DFT results

Formula; Symmetry; System; Theory; H···A distance (A = nearest acceptor faced by O–H, here O) [Å]; Oxygen–oxygen distance from the donor to the closest acceptor that its O–H bond points towards [Å]; Donor–hydrogen–acceptor angle for O–H and the nearest acceptor it faces (O) [°]
cubic yttrium oxide; Ia-3; H_i–v_Y pair, charge -2, C1 symmetry, atom: the defect's H, with 1 O as neighbours; r2SCAN; 2.25; 3.08; 143